DFT results

Compound & Symmetry & Case & Functional & Remark & Result & experiment \\
\hline
BaMg2Sb2 & P-3m1 & - & derived from diffusion Monte Carlo on cohesion (with LDA's fixed nodes) and from the RPA on formation and cohesion (on r2SCAN's orbitals) & - & RPA underestimation of the cohesive energy -0.01 eV/atom & - \\
beta-manganese dioxide & - & (100) slab & r2SCAN+U & - & surface energy per unit area 1.5 J/m² & - \\
orthorhombic LaCuSi & Pmma, no. 51 & without spin polarization & DFT (r2SCAN) & - & formation energy from the elements -0.5 eV/atom & - \\
cubic ordered AlSb$_{0.25}$As$_{0.75}$ & P$\bar{4}$3m, no. 215 & - & r2SCAN+rVV10 & - & calculated band gap E$_{g}$ 1.1 eV & - \\
orthorhombic Ti$_{4}$C & Cmmm, no. 65 & - & DFT (r2SCAN) & the magnetic order is undecided & magnetic moment 0.2 Bohr magnetons per atom & - \\
triclinic Na$_{2}$Ba$_{5}$Sr$_{10}$Si$_{32}$ & P1, no. 1 & - & DFT (r2SCAN) & - & formation energy from the elements -0.4 eV/atom & - \\
orthorhombic MgCoTe$_{3}$ & Pmn2$_{1}$, no. 31 & - & r2SCAN+rVV10 & - & formation energy from the elements -0.5 eV/atom & - \\
triclinic magnesium orthotitanate (Mg$_{2}$TiO$_{4}$) & P1, no. 1 & - & DFT (r2SCAN) & - & magnetic moment 0.0 Bohr magnetons per atom & - \\
Zn3N2 & P42/nmc & no spin & DFT (r2SCAN) & - & formation energy from the elements 0.0 eV/atom & Zn3N2 (cubic D5_3 type, Ia-3): formation enthalpy -0.046 eV/atom (298 K) \\
trigonal GaC & P$\bar{3}$m1, no. 164 & - & r2SCAN+rVV10 & - & magnetic moment 0.0 Bohr magnetons per atom & - \\
trigonal Li$_{6}$Ni$_{2}$CuN$_{3}$ & P$\bar{3}$1m, no. 162 & - & DFT (r2SCAN) & - & atomic volume 11 A^3/atom & - \\
monoclinic Au$_{2}$RuO$_{5}$ & P2$_{1}$/m, no. 11 & - & DFT (r2SCAN) & - & magnetic moment 0.0 Bohr magnetons per atom & - \\
CaNiB & P4/nmm & no spin & DFT (r2SCAN) & - & atomic volume 17 A^3/atom & - \\
tetragonal Cs$_{4}$Pt(N$_{3}$)$_{2}$ & I$\bar{4}$2d, no. 122 & - & r2SCAN+rVV10 & - & D$_{calc}$ 4.63 g/cm³; decomposition energy (negative if stable) 100 meV per atom; cohesive energy per atom 3.65 eV/atom & - \\
orthorhombic Zn$_{2}$InN & Pmm2, no. 25 & - & DFT (r2SCAN) & - & formation energy from the elements 0.0 eV/atom & - \\
Mg2Sc2Se5 & C2/m & - & r2SCAN+rVV10 & - & formation energy from the elements -1.7 eV/atom & - \\